DFT results

FeNi2TeO6 (space group R3), -2% biaxial strain in the (0001) plane / DFT-PBE (remark: not the ground state; doubtful: the run may have ended in a false, metastable or unconverged electronic or spin state) / net magnetization: 0.46 μ_B/atom
monoclinic Se₄SnV (space group #10) / DFT (LDA) / net magnetization: 0.00 μ_B/atom
Rb4FeSbCl12 (space group P4/mmm), -2% biaxial strain in the (001) plane / DFT-PBE / net magnetization: 0.28 μ_B/atom
orthorhombic Cu₂NiPt (space group #65) / DFT-PBE / net magnetization: 0.07 μ_B/atom
tetragonal CHg₂Mn₆N (space group #123) / DFT-HSE06 / net magnetization: 2.26 μ_B/atom
hexagonal CMn₂P₂V₂ (space group #189) / DFT-PBE / net magnetization: 0.53 μ_B/atom
monoclinic CrMo₃N₄ (space group #10) / DFT-PBEsol / net magnetization: 0.00 μ_B/atom
cubic CoLaO₃, pressure: 7.5 GPa / DFT-r2SCAN (remark: doubtful) / net magnetization: 0.30 μ_B/atom [measured: CoLaO3 (perovskite, pseudocubic): saturation moment per atom = 0.7 μB (10 K, per Co, at 25 kOe in plane; epitaxial film, tensile-strained on SrTiO3/Si(100), SQUID magnetometry)]
orthorhombic Co₅Ir (space group #38), pressure: 1.5 GPa / vdW-DF / net magnetization: 1.36 μ_B/atom
cubic Br₆K₂Re, (111) in-plane biaxial strain of -1% / DFT-PBE (remark: not the ground state) / net magnetization: 0.33 μ_B/atom
triclinic O₁₄P₄SrV₂ (space group #2), uniaxial [010] strain of +1.5% / DFT-PBEsol / net magnetization: 0.19 μ_B/atom
SrMn4O9 (space group Pmmn) / DFT-r2SCAN / net magnetization: 0.86 μ_B/atom
Cd3MnTe4 (space group Pmm2) / DFT-r2SCAN / net magnetization: 0.00 μ_B/atom
tetragonal Al₂FeRu (space group #123) / DFT-PBE (remark: doubtful) / net magnetization: 0.22 μ_B/atom
trigonal MoN₂Ti (space group #156), (0001) in-plane biaxial strain of -3% / DFT-PBE / net magnetization: 0.00 μ_B/atom
KMnW2O8 (space group P-1) / PBE+U / net magnetization: 0.00 μ_B/atom
cubic NiPd₃ (space group #221) / DFT (LDA) (remark: doubtful) / net magnetization: 0.33 μ_B/atom
TaVW2S8 (space group Pmm2), on the lattice of TaNbW2S8 / PBE+D3(BJ) / net magnetization: 0.12 μ_B/atom
FeAg3 (space group Pm-3m) / r²SCAN+rVV10 (remark: not the ground state) / net magnetization: 0.78 μ_B/atom
cubic FeSi (space group #225) / AM05 (remark: not the ground state) / net magnetization: 0.52 μ_B/atom [measured: FeSi (phase not stated): saturation moment per atom = 0.1 μB (5 K, disordered alloy, per Fe atom, magnetisation measurements)]
trigonal MnNbP₂ (space group #164) / PW91 / net magnetization: 0.46 μ_B/atom
VMoSe3S (space group P3m1) / HSE06+D3(BJ)-ATM / net magnetization: 0.17 μ_B/atom
SrNi2Ga2O7 (space group C2/c) / PBE+U / net magnetization: 0.00 μ_B/atom
tetragonal AsCoCr (space group #129), (001) in-plane biaxial strain of +4.5% / DFT (LDA) / net magnetization: 0.68 μ_B/atom
tetragonal BiCrO₃ (space group #99) / TPSS (remark: not the ground state) / net magnetization: 0.60 μ_B/atom [measured: BiCrO3 (C2/c): saturation moment per atom = 0.01 μB (in a saturating field, approximate weak net moment of antiferromagnet, below 120 K)]
cubic CMg₂NiTi₃ (space group #227) / DFT-PBE / net magnetization: 0.00 μ_B/atom
Ti3VO8 (space group C2/m) / SCAN / net magnetization: 0.08 μ_B/atom
monoclinic Cl₂InP₂V (space group #6), +1% equibiaxial strain in (100), other strain components zero / DFT (LDA) / net magnetization: 0.33 μ_B/atom
orthorhombic EuGaPt (space group #62) / PBE+U / net magnetization: 2.40 μ_B/atom
tetragonal CoF₃K (space group #123), pressure: 6 GPa / DFT-r2SCAN / net magnetization: 0.00 μ_B/atom
monoclinic As₂Cl₂NbV (space group #10) / DFT (LDA) / net magnetization: 0.00 μ_B/atom
monoclinic Cr₂F₇Li (space group #15) / DFT-r2SCAN / net magnetization: 0.60 μ_B/atom